Compound & Space group & System & Theory & Remark & Axial nickel-61 hyperfine coupling constant b (convention A∥ = a + 2b) [MHz] \\
\hline
w-AlN & - & Ni substituting for Al, charge 0, spin 3/2, about C3v symmetry, nucleus: Ni with 4 N at 1.93 to 1.95 Å, part of the defect and with the most spin & DD-PBE0 on HSE06 geometries & transition-metal guests' couplings missed their lab check; the orbital term is left out, and may be large & 2.47 \\
hexagonal La2O3 & P-3m1 & Ni on La's site, charge -1, spin 1, about C3v symmetry, nucleus: Ni with 4 O at 2.00 to 2.03 Å, part of the defect and with the most spin & r2SCAN on HSE06 geometries & transition-metal guests' couplings missed their lab check; the orbital term is left out, and may be large & 1.44 \\